At the optB88-vdW//r²SCAN+rVV10 level, the reaction C4H11O3Si* + H2O → Si(nBu)(OH)3 + OH* at a full inhibitor layer of butyltrihydroxysilane (bound by Si(nBu)(OH)3 + NH2* → SiC4H11O3* + NH3; 3.4 per nm²) on amorphous Si₃N₄ film surface with NH₂ and NH site densities of 4.3 and 4.3 nm⁻², respectively (supercell area of 1.16 nm²) (remark: r2SCAN+rVV10 missed its lab check on layers' densities and losses; its edge-sharing tetrahedra may be unusually reactive; one patch of a glass that a learned potential made; the slab has a lower form) shows an ETS − EIS, with the adsorbed state as initial state (IS) of 1.71 eV, an apparent barrier (transition state vs. separated reactants) of 1.16 eV, a reaction energy with the products still adsorbed, referenced to the separated reactants of 0.09 eV, an energy of the separated products relative to the separated reactants of 1.51 eV and a desorption energy E_des of the gas-phase product of 1.43 eV.
According to optB88-vdW//r²SCAN+rVV10, the reaction C6H18NSi2* → CH2* + C5H16NSi2* at a full inhibitor layer of hexamethyldisilazane (bound by SiMe3(NHSiMe3) → Si2C6H18N* + ½ H2; 1.9 per nm²) on clean ruthenium (0001) surface (supercell area of 1.57 nm²) (remark: r2SCAN+rVV10 missed its lab check on layers' densities and losses) has an activation energy Ea of 0.20 eV.